Formula; Functional; Result
bcc chromium(110)/cubic zinc selenide (110) junction; r2SCAN+rVV10; "closest atomic contact across the interface 2.51 Å; interface dipole (ID) 1.29 eV"
cubic CoGa(110)/cubic tantalum nitride (100) junction; r2SCAN+rVV10; "work of separation W_sep 2.63 J/m²; closest atomic contact across the interface 1.93 Å; work function of the film minus that of the substrate 1.87 eV"